Simulation summary

crystal  system  method  mean length of its O-In bonds to the surface (before the kick) [Å]  Bader charge of the kicked O (before the kick) [e]  mean Bader charge of the In bonded to it (before the kick) [e]
bixbyite In₂O₃(111) fluorinated with 3.4 bridging F per nm²  recoil ejection of O from the surface, outward normal impulse on the oxygen atom, bound to the surface via 3 indium neighbors and recessed 0.63 Å from the highest atom, 1.78 nm² simulation cell at 0 K  r2SCAN  2.13  -1.21  1.93